Calculated properties

formula; space group; theory; remark; result
Mn5ZnGa4; P4/mmm; r²SCAN; the magnetic order is undecided; "maximum local magnetic moment 3.52 Bohr magnetons; saturation magnetisation μ_0M_s 0.29 T; magnitude of the spin polarisation of the Fermi-level density of states 17 %; min(E_non-FM) − E_FM -55 meV per magnetic atom"
orthorhombic CoRh2; No. 71; r²SCAN; -; "maximum local magnetic moment 2.26 Bohr magnetons; saturation magnetisation μ_0M_s 1.13 T; magnitude of the spin polarisation of the Fermi-level density of states 11 %; min(E_non-FM) − E_FM 16 meV per magnetic atom"
cubic NdMgNi4H7; No. 216; r²SCAN; "4f moments left out; the magnetic order is undecided"; "maximum local magnetic moment 0.24 Bohr magnetons; saturation magnetisation μ_0M_s 0.11 T; magnitude of the spin polarisation of the Fermi-level density of states 11 %; min(E_non-FM) − E_FM -1.3 meV per magnetic atom"
alpha-MnMoO4; -; r2SCAN+U; -; "maximum local magnetic moment 4.16 Bohr magnetons; saturation magnetisation μ_0M_s 0.00 T; min(E_non-FM) − E_FM -4 meV per magnetic atom"
tetragonal CrAl3; No. 139; r²SCAN; -; "maximum local magnetic moment 2.74 Bohr magnetons; saturation magnetisation μ_0M_s 0.00 T; magnitude of the spin polarisation of the Fermi-level density of states 0.00 %; min(E_non-FM) − E_FM -198 meV per magnetic atom"
orthorhombic K2MnO3; No. 63; r2SCAN+U; -; "maximum local magnetic moment 2.40 Bohr magnetons; saturation magnetisation μ_0M_s 0.00 T; min(E_non-FM) − E_FM -11 meV per magnetic atom"
triclinic LiV3O3F7; No. 1; r2SCAN+U; -; "maximum local magnetic moment 1.36 Bohr magnetons; saturation magnetisation μ_0M_s 0.07 T; min(E_non-FM) − E_FM -3 meV per magnetic atom"
MnCo5Ga2; P4/mmm; r²SCAN; -; "maximum local magnetic moment 3.26 Bohr magnetons; saturation magnetisation μ_0M_s 1.29 T; magnitude of the spin polarisation of the Fermi-level density of states 6 %; min(E_non-FM) − E_FM 102 meV per magnetic atom"
triclinic Y2V2O7; No. 2; r2SCAN+U; the magnetic order is undecided; "maximum local magnetic moment 1.29 Bohr magnetons; saturation magnetisation μ_0M_s 0.15 T"
monoclinic CrTa2S6; No. 12; r²SCAN; the magnetic order is undecided; "maximum local magnetic moment 2.56 Bohr magnetons; saturation magnetisation μ_0M_s 0.16 T; magnitude of the spin polarisation of the Fermi-level density of states 45 %; min(E_non-FM) − E_FM 1 meV per magnetic atom"
cubic Co3Ni; No. 221; r²SCAN; -; "maximum local magnetic moment 1.99 Bohr magnetons; saturation magnetisation μ_0M_s 1.71 T; magnitude of the spin polarisation of the Fermi-level density of states 67 %; min(E_non-FM) − E_FM 172 meV per magnetic atom"
hexagonal Hf5CoSn3; No. 193; r²SCAN; -; "maximum local magnetic moment 1.35 Bohr magnetons; saturation magnetisation μ_0M_s 0.05 T; magnitude of the spin polarisation of the Fermi-level density of states 11 %; min(E_non-FM) − E_FM 16 meV per magnetic atom"
orthorhombic HfTiP; No. 62; r²SCAN; the magnetic order is undecided; "maximum local magnetic moment 0.13 Bohr magnetons; saturation magnetisation μ_0M_s 0.05 T; magnitude of the spin polarisation of the Fermi-level density of states 36 %; min(E_non-FM) − E_FM 0.0 meV per magnetic atom"
quadruple perovskite NaCu3Ru4O12; -; r²SCAN; -; "maximum local magnetic moment 1.05 Bohr magnetons; saturation magnetisation μ_0M_s 0.35 T; magnitude of the spin polarisation of the Fermi-level density of states 100 %"
tetragonal GdMgSn; No. 139; r²SCAN; -; "maximum local magnetic moment 7.21 Bohr magnetons; saturation magnetisation μ_0M_s 0.00 T; magnitude of the spin polarisation of the Fermi-level density of states 0.00 %; min(E_non-FM) − E_FM -25 meV per magnetic atom"
Mn2Be3B2; Cmmm; r²SCAN; -; "maximum local magnetic moment 1.56 Bohr magnetons; saturation magnetisation μ_0M_s 0.00 T; magnitude of the spin polarisation of the Fermi-level density of states 0.00 %; min(E_non-FM) − E_FM -41 meV per magnetic atom"
cubic Mn2VGe; No. 225; r²SCAN; -; "maximum local magnetic moment 3.48 Bohr magnetons; saturation magnetisation μ_0M_s 1.03 T; magnitude of the spin polarisation of the Fermi-level density of states 46 %"
Ti2V2O7; C2/m; r2SCAN+U; -; "maximum local magnetic moment 1.53 Bohr magnetons; saturation magnetisation μ_0M_s 0.00 T; min(E_non-FM) − E_FM -3 meV per magnetic atom"
NiO(OH); Cm; r2SCAN+U; -; "maximum local magnetic moment 1.01 Bohr magnetons; saturation magnetisation μ_0M_s 0.35 T; min(E_non-FM) − E_FM 3 meV per magnetic atom"
orthorhombic CrOF; No. 59; r2SCAN+U+rVV10; -; "maximum local magnetic moment 2.45 Bohr magnetons; saturation magnetisation μ_0M_s 0.00 T; min(E_non-FM) − E_FM -1 meV per magnetic atom"
orthorhombic MnPd5; No. 65; r²SCAN; the magnetic order is undecided; "maximum local magnetic moment 4.18 Bohr magnetons; saturation magnetisation μ_0M_s 0.72 T; magnitude of the spin polarisation of the Fermi-level density of states 27 %; min(E_non-FM) − E_FM 3 meV per magnetic atom"
monoclinic Ti3O5; No. 12; r2SCAN+U; -; "maximum local magnetic moment 0.59 Bohr magnetons; saturation magnetisation μ_0M_s 0.00 T; min(E_non-FM) − E_FM -65 meV per magnetic atom"
tetragonal FePd6Bi; No. 123; r²SCAN; -; "maximum local magnetic moment 3.66 Bohr magnetons; saturation magnetisation μ_0M_s 0.00 T; magnitude of the spin polarisation of the Fermi-level density of states 0.00 %; min(E_non-FM) − E_FM -8.2 meV per magnetic atom"
tetragonal TaMn2Pt9; No. 123; r²SCAN; -; "maximum local magnetic moment 4.15 Bohr magnetons; saturation magnetisation μ_0M_s 0.63 T; magnitude of the spin polarisation of the Fermi-level density of states 21 %; min(E_non-FM) − E_FM 5.3 meV per magnetic atom"